Simulation summary

CrB-type tantalum monoboride / r²SCAN + spin-orbit coupling (remark: not checked against measurements) / ballistic-limit conductance per cross-sectional area, current crossing the (001) plane: 0.485 ×10¹⁵ S/m² / ballistic-limit conductance per cross-sectional area, current crossing the (100) plane: 0.383 ×10¹⁵ S/m² / ballistic-limit conductance per cross-sectional area, current crossing the (010) plane: 0.478 ×10¹⁵ S/m² / ballistic-limit conductance per cross-sectional area, current crossing the (110) plane: 0.399 ×10¹⁵ S/m² / ballistic-limit conductance per cross-sectional area, current crossing the (101) plane: 0.426 ×10¹⁵ S/m² / ballistic-limit conductance per cross-sectional area, current crossing the (011) plane: 0.486 ×10¹⁵ S/m²
orthorhombic Pt$_2$YSi in Pnma, #62, r2SCAN-relaxed structure, c < b < a / DFT-PBEsol / ballistic-limit conductance per cross-sectional area, current crossing the (001) plane: 0.344 ×10¹⁵ S/m² / ballistic-limit conductance per cross-sectional area, current crossing the (100) plane: 0.250 ×10¹⁵ S/m² / ballistic-limit conductance per cross-sectional area, current crossing the (010) plane: 0.362 ×10¹⁵ S/m² / ballistic-limit conductance per cross-sectional area, current crossing the (110) plane: 0.303 ×10¹⁵ S/m² / ballistic-limit conductance per cross-sectional area, current crossing the (101) plane: 0.311 ×10¹⁵ S/m² / ballistic-limit conductance per cross-sectional area, current crossing the (011) plane: 0.333 ×10¹⁵ S/m²
orthorhombic NiNbAs in Pnma, #62, r2SCAN-optimized geometry with lattice parameters b < a < c / DFT-PBEsol / ballistic-limit conductance per cross-sectional area, current crossing the (001) plane: 0.167 ×10¹⁵ S/m² / ballistic-limit conductance per cross-sectional area, current crossing the (100) plane: 0.157 ×10¹⁵ S/m² / ballistic-limit conductance per cross-sectional area, current crossing the (010) plane: 0.153 ×10¹⁵ S/m² / ballistic-limit conductance per cross-sectional area, current crossing the (110) plane: 0.156 ×10¹⁵ S/m² / ballistic-limit conductance per cross-sectional area, current crossing the (101) plane: 0.170 ×10¹⁵ S/m² / ballistic-limit conductance per cross-sectional area, current crossing the (011) plane: 0.156 ×10¹⁵ S/m²
orthorhombic Cu$_4$Ti in Pnma, #62, r2SCAN-optimized geometry with lattice parameters b < a < c / LAK / ballistic-limit conductance per cross-sectional area, current crossing the (111) plane: 0.512 ×10¹⁵ S/m²
hexagonal TaPbS$_2$ in P6$_3$/mmc, #194, geometry optimized at the r²SCAN level / DFT-PBEsol / ballistic-limit conductance per cross-sectional area, current crossing the (0001) plane: 0.152 ×10¹⁵ S/m² / ballistic-limit conductance per cross-sectional area, current crossing the (10-10) plane: 0.408 ×10¹⁵ S/m² / ballistic-limit conductance per cross-sectional area, current crossing the (11-20) plane: 0.390 ×10¹⁵ S/m² / ballistic-limit conductance per cross-sectional area, current crossing the (10-11) plane: 0.411 ×10¹⁵ S/m²
orthorhombic AlMgSi in Pnma, #62 / DFT-HSE06 (remark: not checked against measurements) / ballistic-limit conductance per cross-sectional area, current crossing the (111) plane: 0.562 ×10¹⁵ S/m² / average Sharvin conductance per unit area over all plane orientations: 0.506 ×10¹⁵ S/m²
orthorhombic Pt$_3$Ge$_2$ in Cmcm, #63, relaxed using the r2SCAN functional, a the shortest axis and b the longest / DFT-HSE06 / ballistic-limit conductance per cross-sectional area, current crossing the (111) plane: 0.683 ×10¹⁵ S/m²
hexagonal Sn$_3$AuNa$_2$ in P6$_3$/mmc, #194, geometry optimized at the r²SCAN level / r²SCAN + spin-orbit coupling / ballistic-limit conductance per cross-sectional area, current crossing the (0001) plane: 0.0888 ×10¹⁵ S/m² / ballistic-limit conductance per cross-sectional area, current crossing the (10-10) plane: 0.0880 ×10¹⁵ S/m² / ballistic-limit conductance per cross-sectional area, current crossing the (11-20) plane: 0.0919 ×10¹⁵ S/m² / ballistic-limit conductance per cross-sectional area, current crossing the (10-11) plane: 0.0864 ×10¹⁵ S/m²
NaAuIn2 in Cmcm, r2SCAN structure, axes a < c < b / DFT-r2SCAN / ballistic-limit conductance per cross-sectional area, current crossing the (001) plane: 0.475 ×10¹⁵ S/m² / ballistic-limit conductance per cross-sectional area, current crossing the (100) plane: 0.465 ×10¹⁵ S/m² / ballistic-limit conductance per cross-sectional area, current crossing the (010) plane: 0.313 ×10¹⁵ S/m² / ballistic-limit conductance per cross-sectional area, current crossing the (110) plane: 0.443 ×10¹⁵ S/m² / ballistic-limit conductance per cross-sectional area, current crossing the (101) plane: 0.452 ×10¹⁵ S/m² / ballistic-limit conductance per cross-sectional area, current crossing the (011) plane: 0.420 ×10¹⁵ S/m²
MAX-phase AlTi$_2$N / DFT-PBEsol (remark: not checked against measurements) / ballistic-limit conductance per cross-sectional area, current crossing the (0001) plane: 0.483 ×10¹⁵ S/m² / ballistic-limit conductance per cross-sectional area, current crossing the (10-10) plane: 0.501 ×10¹⁵ S/m² / ballistic-limit conductance per cross-sectional area, current crossing the (11-20) plane: 0.502 ×10¹⁵ S/m² / ballistic-limit conductance per cross-sectional area, current crossing the (10-11) plane: 0.515 ×10¹⁵ S/m² / average Sharvin conductance per unit area over all plane orientations: 0.529 ×10¹⁵ S/m²
orthorhombic Sn$_2$Y in Cmcm, #63, r²SCAN geometry, c < a < b setting / DFT-r2SCAN / ballistic-limit conductance per cross-sectional area, current crossing the (001) plane: 0.549 ×10¹⁵ S/m² / ballistic-limit conductance per cross-sectional area, current crossing the (100) plane: 0.450 ×10¹⁵ S/m² / ballistic-limit conductance per cross-sectional area, current crossing the (010) plane: 0.377 ×10¹⁵ S/m² / ballistic-limit conductance per cross-sectional area, current crossing the (110) plane: 0.447 ×10¹⁵ S/m² / ballistic-limit conductance per cross-sectional area, current crossing the (101) plane: 0.485 ×10¹⁵ S/m² / ballistic-limit conductance per cross-sectional area, current crossing the (011) plane: 0.549 ×10¹⁵ S/m²
trigonal Ga$_2$SrH$_2$ in P-3m1, #164, geometry optimized at the r²SCAN level / DFT-PBEsol / ballistic-limit conductance per cross-sectional area, current crossing the (0001) plane: 0.0614 ×10¹⁵ S/m² / ballistic-limit conductance per cross-sectional area, current crossing the (10-10) plane: 0.0703 ×10¹⁵ S/m² / ballistic-limit conductance per cross-sectional area, current crossing the (11-20) plane: 0.0696 ×10¹⁵ S/m² / ballistic-limit conductance per cross-sectional area, current crossing the (10-11) plane: 0.0663 ×10¹⁵ S/m²
tetragonal TiZrAs in I4/mmm, #139, geometry optimized at the r²SCAN level / DFT-r2SCAN / ballistic-limit conductance per cross-sectional area, current crossing the (001) plane: 0.191 ×10¹⁵ S/m² / ballistic-limit conductance per cross-sectional area, current crossing the (100) plane: 0.532 ×10¹⁵ S/m² / ballistic-limit conductance per cross-sectional area, current crossing the (110) plane: 0.473 ×10¹⁵ S/m² / ballistic-limit conductance per cross-sectional area, current crossing the (101) plane: 0.519 ×10¹⁵ S/m² / ballistic-limit conductance per cross-sectional area, current crossing the (111) plane: 0.469 ×10¹⁵ S/m²
Hf2Pd2In in P4/mbm / DFT-PBEsol (remark: not checked against measurements; the lattice has imaginary phonons at 295 K in one or more functionals) / ballistic-limit conductance per cross-sectional area, current crossing the (001) plane: 0.718 ×10¹⁵ S/m² / ballistic-limit conductance per cross-sectional area, current crossing the (100) plane: 0.304 ×10¹⁵ S/m² / ballistic-limit conductance per cross-sectional area, current crossing the (110) plane: 0.279 ×10¹⁵ S/m² / ballistic-limit conductance per cross-sectional area, current crossing the (101) plane: 0.666 ×10¹⁵ S/m² / ballistic-limit conductance per cross-sectional area, current crossing the (111) plane: 0.627 ×10¹⁵ S/m² / average Sharvin conductance per unit area over all plane orientations: 0.466 ×10¹⁵ S/m²
tetragonal Cu$_2$Bi$_2$YO$_4$Se$_2$ in I4/mmm, #139, geometry optimized at the r²SCAN level / DFT-PBEsol / ballistic-limit conductance per cross-sectional area, current crossing the (001) plane: 0.0358 ×10¹⁵ S/m² / ballistic-limit conductance per cross-sectional area, current crossing the (100) plane: 0.212 ×10¹⁵ S/m² / ballistic-limit conductance per cross-sectional area, current crossing the (110) plane: 0.201 ×10¹⁵ S/m² / ballistic-limit conductance per cross-sectional area, current crossing the (101) plane: 0.210 ×10¹⁵ S/m² / ballistic-limit conductance per cross-sectional area, current crossing the (111) plane: 0.200 ×10¹⁵ S/m²
B2 AlSc / r²SCAN + spin-orbit coupling (remark: not checked against measurements) / ballistic-limit conductance per cross-sectional area, current crossing the (001) plane: 0.378 ×10¹⁵ S/m² / ballistic-limit conductance per cross-sectional area, current crossing the (110) plane: 0.385 ×10¹⁵ S/m² / ballistic-limit conductance per cross-sectional area, current crossing the (111) plane: 0.379 ×10¹⁵ S/m² / average Sharvin conductance per unit area over all plane orientations: 0.382 ×10¹⁵ S/m²
KHgAs in P63/mmc, r2SCAN structure / DFT-PBEsol (remark: without dispersion, so weakly bound layers or chains may lie too far apart; its Fermi surface is small, so slight doping could change this greatly; it has a gap, or nearly one, in some functional, so may be no metal) / ballistic-limit conductance per cross-sectional area, current crossing the (0001) plane: 0.00467 ×10¹⁵ S/m² / ballistic-limit conductance per cross-sectional area, current crossing the (10-10) plane: 0.0237 ×10¹⁵ S/m² / ballistic-limit conductance per cross-sectional area, current crossing the (11-20) plane: 0.0238 ×10¹⁵ S/m² / ballistic-limit conductance per cross-sectional area, current crossing the (10-11) plane: 0.0221 ×10¹⁵ S/m²
C49 TiSi2 in Cmcm / RPBE (remark: not checked against measurements) / ballistic-limit conductance per cross-sectional area, current crossing the (111) plane: 0.359 ×10¹⁵ S/m² / average Sharvin conductance per unit area over all plane orientations: 0.318 ×10¹⁵ S/m²
Li5Ni3N3 in P-62m / TASK (remark: not checked against measurements) / ballistic-limit conductance per cross-sectional area, current crossing the (0001) plane: 1.28 ×10¹⁵ S/m² / ballistic-limit conductance per cross-sectional area, current crossing the (10-10) plane: 0.109 ×10¹⁵ S/m² / ballistic-limit conductance per cross-sectional area, current crossing the (11-20) plane: 0.113 ×10¹⁵ S/m² / ballistic-limit conductance per cross-sectional area, current crossing the (10-11) plane: 1.09 ×10¹⁵ S/m² / average Sharvin conductance per unit area over all plane orientations: 0.652 ×10¹⁵ S/m²
LiIrGa2 in Fm-3m / DFT-PBEsol (remark: not checked against measurements) / ballistic-limit conductance per cross-sectional area, current crossing the (001) plane: 0.943 ×10¹⁵ S/m² / ballistic-limit conductance per cross-sectional area, current crossing the (110) plane: 0.917 ×10¹⁵ S/m² / ballistic-limit conductance per cross-sectional area, current crossing the (111) plane: 0.922 ×10¹⁵ S/m² / average Sharvin conductance per unit area over all plane orientations: 0.929 ×10¹⁵ S/m²
RhTe2 in Pa-3, r2SCAN structure / LAK / ballistic-limit conductance per cross-sectional area, current crossing the (001) plane: 0.493 ×10¹⁵ S/m² / ballistic-limit conductance per cross-sectional area, current crossing the (110) plane: 0.501 ×10¹⁵ S/m² / ballistic-limit conductance per cross-sectional area, current crossing the (111) plane: 0.487 ×10¹⁵ S/m²
tetragonal SnNi$_2$Hf$_2$ in P4/mbm, #127 / r²SCAN + spin-orbit coupling (remark: not checked against measurements; the lattice has imaginary phonons at 295 K in one or more functionals) / ballistic-limit conductance per cross-sectional area, current crossing the (001) plane: 0.698 ×10¹⁵ S/m² / ballistic-limit conductance per cross-sectional area, current crossing the (100) plane: 0.247 ×10¹⁵ S/m² / ballistic-limit conductance per cross-sectional area, current crossing the (110) plane: 0.240 ×10¹⁵ S/m² / ballistic-limit conductance per cross-sectional area, current crossing the (101) plane: 0.644 ×10¹⁵ S/m² / ballistic-limit conductance per cross-sectional area, current crossing the (111) plane: 0.603 ×10¹⁵ S/m² / average Sharvin conductance per unit area over all plane orientations: 0.435 ×10¹⁵ S/m²
half-Heusler MgNiBi in F-43m / r²SCAN + spin-orbit coupling (remark: not checked against measurements) / ballistic-limit conductance per cross-sectional area, current crossing the (001) plane: 0.562 ×10¹⁵ S/m² / ballistic-limit conductance per cross-sectional area, current crossing the (110) plane: 0.583 ×10¹⁵ S/m² / ballistic-limit conductance per cross-sectional area, current crossing the (111) plane: 0.617 ×10¹⁵ S/m² / average Sharvin conductance per unit area over all plane orientations: 0.590 ×10¹⁵ S/m²
tetragonal Pt$_2$YSi$_2$ in I4/mmm, #139, geometry optimized at the r²SCAN level / DFT-HSE06 / ballistic-limit conductance per cross-sectional area, current crossing the (001) plane: 0.744 ×10¹⁵ S/m² / ballistic-limit conductance per cross-sectional area, current crossing the (100) plane: 0.608 ×10¹⁵ S/m² / ballistic-limit conductance per cross-sectional area, current crossing the (110) plane: 0.587 ×10¹⁵ S/m² / ballistic-limit conductance per cross-sectional area, current crossing the (101) plane: 0.644 ×10¹⁵ S/m² / ballistic-limit conductance per cross-sectional area, current crossing the (111) plane: 0.611 ×10¹⁵ S/m²
YPdGa in Pnma, r2SCAN structure, axes b < a < c / DFT-HSE06 / ballistic-limit conductance per cross-sectional area, current crossing the (001) plane: 0.341 ×10¹⁵ S/m² / ballistic-limit conductance per cross-sectional area, current crossing the (100) plane: 0.494 ×10¹⁵ S/m² / ballistic-limit conductance per cross-sectional area, current crossing the (010) plane: 0.492 ×10¹⁵ S/m² / ballistic-limit conductance per cross-sectional area, current crossing the (110) plane: 0.513 ×10¹⁵ S/m² / ballistic-limit conductance per cross-sectional area, current crossing the (101) plane: 0.452 ×10¹⁵ S/m² / ballistic-limit conductance per cross-sectional area, current crossing the (011) plane: 0.462 ×10¹⁵ S/m²
C15 W$_2$Hf, geometry optimized at the r²SCAN level / DFT-HSE06 / ballistic-limit conductance per cross-sectional area, current crossing the (001) plane: 0.416 ×10¹⁵ S/m² / ballistic-limit conductance per cross-sectional area, current crossing the (110) plane: 0.428 ×10¹⁵ S/m² / ballistic-limit conductance per cross-sectional area, current crossing the (111) plane: 0.429 ×10¹⁵ S/m²
orthorhombic Ni$_3$Zr$_2$Si$_4$ in Cmce, #64, relaxed using the r2SCAN functional, a the shortest axis and b the longest / DFT-HSE06 / ballistic-limit conductance per cross-sectional area, current crossing the (111) plane: 0.414 ×10¹⁵ S/m²
orthorhombic PtTiSi in Pnma, #62, r2SCAN-optimized geometry with lattice parameters b < a < c / DFT-r2SCAN / ballistic-limit conductance per cross-sectional area, current crossing the (001) plane: 0.0809 ×10¹⁵ S/m² / ballistic-limit conductance per cross-sectional area, current crossing the (100) plane: 0.0646 ×10¹⁵ S/m² / ballistic-limit conductance per cross-sectional area, current crossing the (010) plane: 0.0882 ×10¹⁵ S/m² / ballistic-limit conductance per cross-sectional area, current crossing the (110) plane: 0.0839 ×10¹⁵ S/m² / ballistic-limit conductance per cross-sectional area, current crossing the (101) plane: 0.0697 ×10¹⁵ S/m² / ballistic-limit conductance per cross-sectional area, current crossing the (011) plane: 0.0868 ×10¹⁵ S/m²
hexagonal Y$_5$Si$_3$H in P6$_3$/mcm, #193, geometry optimized at the r²SCAN level / r²SCAN + spin-orbit coupling (remark: a lower, magnetic state may exist) / ballistic-limit conductance per cross-sectional area, current crossing the (0001) plane: 0.295 ×10¹⁵ S/m² / ballistic-limit conductance per cross-sectional area, current crossing the (10-10) plane: 0.194 ×10¹⁵ S/m² / ballistic-limit conductance per cross-sectional area, current crossing the (11-20) plane: 0.195 ×10¹⁵ S/m² / ballistic-limit conductance per cross-sectional area, current crossing the (10-11) plane: 0.263 ×10¹⁵ S/m²
tetragonal IrZr$_2$ in I4/mcm, #140, geometry optimized at the r²SCAN level / LAK (remark: the lattice has imaginary phonons at 295 K in one or more functionals) / ballistic-limit conductance per cross-sectional area, current crossing the (001) plane: 0.500 ×10¹⁵ S/m² / ballistic-limit conductance per cross-sectional area, current crossing the (100) plane: 0.516 ×10¹⁵ S/m² / ballistic-limit conductance per cross-sectional area, current crossing the (110) plane: 0.515 ×10¹⁵ S/m² / ballistic-limit conductance per cross-sectional area, current crossing the (101) plane: 0.531 ×10¹⁵ S/m² / ballistic-limit conductance per cross-sectional area, current crossing the (111) plane: 0.531 ×10¹⁵ S/m²
α′-InAg$_3$, geometry optimized at the r²SCAN level / DFT-r2SCAN / ballistic-limit conductance per cross-sectional area, current crossing the (001) plane: 0.793 ×10¹⁵ S/m² / ballistic-limit conductance per cross-sectional area, current crossing the (110) plane: 0.844 ×10¹⁵ S/m² / ballistic-limit conductance per cross-sectional area, current crossing the (111) plane: 0.830 ×10¹⁵ S/m²
orthorhombic Ir$_2$Si in Pnma, #62, r2SCAN-optimized geometry with lattice parameters b < a < c / DFT-PBEsol / ballistic-limit conductance per cross-sectional area, current crossing the (111) plane: 0.447 ×10¹⁵ S/m²